{"formula": "tetragonal Ba₂Ge₂RhRu", "sg": "P4̄m2, tetragonal", "case": "+0.5% uniaxial strain along [100]", "xc": "HSE06", "remark": "without LO-TO splitting", "ω_max(Γ) [cm^-1]": 269}
{"formula": "tetragonal O₁₀Sr₄Ti₃", "sg": "I4/mmm, tetragonal", "case": "+1% biaxial strain in the (001) plane", "xc": "PBEsol", "remark": "without LO-TO splitting", "ω_max(Γ) [cm^-1]": 742}
{"formula": "tetragonal ordered AlP₀.₂₅As₀.₅Sb₀.₂₅", "sg": "P4̄2m, tetragonal", "xc": "PBEsol", "bulk elastic modulus [GPa]": 70}
{"formula": "trigonal AlAs₂Ga₅P₄", "sg": "P3m1, trigonal", "xc": "PET-MAD-S 1.6 (machine-learned potential)", "lowest q = 0 optical phonon frequency ν_opt (minus sign if imaginary) [cm^-1]": 40.81, "lattice thermal conductivity at 300 K, averaged over x, y and z [W m⁻¹ K⁻¹]": 28.25, "basal-plane (⊥ c) lattice thermal conductivity at T = 300 K [W m⁻¹ K⁻¹]": 32.99, "phonon thermal conductivity along the c-axis at 300 K [W m⁻¹ K⁻¹]": 18.77, "mean κ_lat of the monoisotopic crystal at T = 300 K [W m⁻¹ K⁻¹]": 29.01}
{"formula": "rhombohedral LaMg₂Se₆Ta", "sg": "R3̄, rhombohedral", "xc": "GAM", "second-order elastic constant C13 [GPa]": 32.01, "second-order elastic constant C33 [GPa]": 86.01, "second-order elastic constant C44 [GPa]": 27.79, "Hill-averaged Poisson ratio": 0.275, "speed of sound (longitudinal, polycrystalline) [km s⁻¹]": 3.869, "isotropic aggregate V_S [km s⁻¹]": 2.154}
{"formula": "tetragonal BaNiSn₃", "sg": "I4mm, tetragonal", "case": "on the lattice of SrNiSn3", "xc": "r²SCAN", "ρλ product along [001] [10⁻¹⁶ Ω m²]": 26.44}
{"formula": "trigonal S₄Se₂Zr₃", "sg": "P3m1, trigonal", "xc": "HSE06+D3(BJ)", "theoretical smallest valence-to-conduction band gap at the same k-point [eV]": 1.778}
{"formula": "tetragonal C₃W₄", "sg": "I4/mmm, tetragonal", "xc": "rev-vdW-DF2", "remark": "doubtful: it includes the strain energy of another functional's geometry", "formation energy [eV atom⁻¹]": 0.09}
{"formula": "MgAg2GeSe4", "sg": "I-4", "xc": "PBEsol", "formation energy [eV atom⁻¹]": -0.42}
{"formula": "monoclinic CsGaSe₂", "sg": "C2/c, monoclinic", "xc": "r2SCAN50", "theoretical smallest valence-to-conduction band gap at the same k-point [eV]": 5.990}
{"formula": "Ca2ThTe4", "sg": "Cmmm", "xc": "PBEsol", "direction-averaged hole mass m_h (harmonic mean) [m_e]": 0.975, "Hill shear modulus [GPa]": 17.29, "Young's modulus (Voigt–Reuss–Hill average) [GPa]": 42.69, "Hill-averaged Poisson ratio": 0.235, "speed of sound (longitudinal, polycrystalline) [km s⁻¹]": 3.009, "isotropic aggregate V_S [km s⁻¹]": 1.772}
{"formula": "rhombohedral ordered In₀.₅Al₂.₅N₂P", "sg": "R3, rhombohedral", "xc": "HSE06", "remark": "doubtful: it includes the strain energy of another functional's geometry", "formation energy [eV atom⁻¹]": -0.80}